Calculated properties

Crystal  Symmetry  Method  Remark  Result
ordered CdTe0.75S0.25  #31  r2SCAN+rVV10 and r2SCAN  signs depend on the cell's orientation  piezoelectric strain coefficient (d15) 8.7 pC/N; piezoelectric strain coefficient (d24) 9.1 pC/N; piezoelectric strain coefficient (d31) 2.4 pC/N; piezoelectric strain coefficient (d32) 2.9 pC/N; piezoelectric strain coefficient (d33) -4.6 pC/N
AgCdAlTe3  #8  r2SCAN+rVV10 and r2SCAN  signs depend on the cell's orientation  piezoelectric strain coefficient (d11) 3.7 pC/N; piezoelectric strain coefficient (d12) -1.8 pC/N; piezoelectric strain coefficient (d13) -1.6 pC/N; piezoelectric strain coefficient (d15) -1.8 pC/N; piezoelectric strain coefficient (d24) -1.1 pC/N; piezoelectric strain coefficient (d26) -4.4 pC/N